DFT results

- MoS2, 2D sheet: hybrid DFT (HSE06) conduction band minimum below the vacuum level 4.17 eV
- (111) Si-I surface, film thickness: 12.6 Å, termination: H: DFT-PBE conduction band minimum below the vacuum level 3.76 eV
- Si4H, 2D sheet, Br substitution at the outermost H sites: optB86b-vdW conduction band minimum below the vacuum level 4.64 eV
- (100) α-PbO2 surface, film thickness 10.1 Å: DFT-PBEsol conduction band minimum below the vacuum level 7.55 eV